{"formula": "LiVNBr", "sg": "P-6m2", "case": "at p = 4 GPa", "xc": "PBE+D3(BJ)", "volume [Å3/atom]": 11.8}
{"formula": "ordered Ta0.5Nb0.5Ru", "sg": "P4/mmm", "case": "(100) in-plane biaxial strain of -3%", "xc": "PET-OMat-S (machine-learned potential)", "volume [Å3/atom]": 15.7}